Simulation summary

the zirconium platinum germanide ZrPt₇Ge₂ in I4/mmm was studied in MACE-MPA-0 (machine-learned potential) (remark: without LO-TO splitting), where its highest optical phonon frequency at Γ equals 239 1/cm.

intermetallic BaGa₃Al in I4mm was studied in MACE-MPA-0 (machine-learned potential) (remark: without LO-TO splitting), where its highest optical phonon frequency at Γ equals 262 1/cm.

intermetallic SrRhBi in P2₁/m was studied in GGA-PBEsol (remark: without LO-TO splitting), where its highest optical phonon frequency at Γ equals 223 1/cm.

Within rVV10, BaSeS in Cmcm (remark: without LO-TO splitting) is found to have a highest optical phonon frequency at Γ of 344 1/cm.

CsScS2 in R3m was studied in PET-OMat-S (machine-learned potential) (remark: without LO-TO splitting), where its highest optical phonon frequency at Γ equals 307 1/cm.

the calcium ruthenium rhodium arsenide CaRuRhAs₂ in I4̄m2 was studied in GGA-PBEsol (remark: without LO-TO splitting), where its highest optical phonon frequency at Γ equals 269 1/cm.

the strontium phosphide Sr₂P in Fd3̄m was studied in GGA-PBEsol (remark: without LO-TO splitting), where its highest optical phonon frequency at Γ equals 263 1/cm.

Within SevenNet-l3i5 (machine-learned potential), the magnesium nickel arsenide MgNi₄As₂ in P4₂/mnm (remark: without LO-TO splitting) is found to have a highest optical phonon frequency at Γ of 266 1/cm.

AsO₅Ta in P4/n was studied in GGA-PBEsol (remark: without LO-TO splitting), where its highest optical phonon frequency at Γ equals 963 1/cm.

the calcium magnesium selenide Ca₂MgSe₃ in Immm was studied in GGA-PBEsol (remark: without LO-TO splitting), where its highest optical phonon frequency at Γ equals 226 1/cm.

intermetallic MgPd₃Cu₂ in P3̄m1 was studied in PET-MAD-S 1.6 (machine-learned potential) (remark: without LO-TO splitting), where its highest optical phonon frequency at Γ equals 294 1/cm.

intermetallic TiNbWAl in F4̄3m was studied in GGA-PBEsol (remark: without LO-TO splitting), where its highest optical phonon frequency at Γ equals 328 1/cm.

intermetallic TiMnFeAl in F4̄3m was studied in MACE-MPA-0 (machine-learned potential) (remark: without LO-TO splitting), where its highest optical phonon frequency at Γ equals 306 1/cm.

intermetallic Sc₅RhAg₄ in P4/mmm was studied in MACE-MPA-0 (machine-learned potential) (remark: without LO-TO splitting), where its highest optical phonon frequency at Γ equals 198 1/cm.

Mg2GeSi2O8 in C2/m was studied in rigid-ion Morse (force field) (remark: without LO-TO splitting), where its highest optical phonon frequency at Γ equals 945 1/cm.

intermetallic CaMg₂Cu₄ in I4/mmm was studied in GGA-PBEsol (remark: without LO-TO splitting), where its highest optical phonon frequency at Γ equals 418 1/cm.

Ca2V2O7 in C2/m was studied in GGA-PBEsol (remark: without LO-TO splitting), where its highest optical phonon frequency at Γ equals 921 1/cm.

intermetallic IrAg₂CuAl₄ in P3m1 was studied in PET-OMat-S (machine-learned potential) (remark: without LO-TO splitting), where its highest optical phonon frequency at Γ equals 363 1/cm.

HfCo6Zn5 in Cmmm was studied in GGA-PBEsol (remark: without LO-TO splitting), where its highest optical phonon frequency at Γ equals 275 1/cm.

Within GGA-PBEsol, As₄BGa₄Sb in R3m (remark: without LO-TO splitting) is found to have a highest optical phonon frequency at Γ of 608 1/cm.

Within SevenNet-0+D3(BJ) (machine-learned potential), Sb4STe5 in Cm (remark: without LO-TO splitting) is found to have a highest optical phonon frequency at Γ of 207 1/cm.

Ra2Sn in Fm-3m was studied in PET-MAD-S 1.6 (machine-learned potential) (remark: without LO-TO splitting), where its highest optical phonon frequency at Γ equals 80 1/cm.

Within GGA-PBEsol, the titanium telluride TiTe₄ in P4/mcc (remark: without LO-TO splitting) is found to have a highest optical phonon frequency at Γ of 284 1/cm.

Within GGA-PBEsol, intermetallic V₄Cr₂Mn₃ in P3̄m1 (remark: without LO-TO splitting) is found to have a highest optical phonon frequency at Γ of 321 1/cm.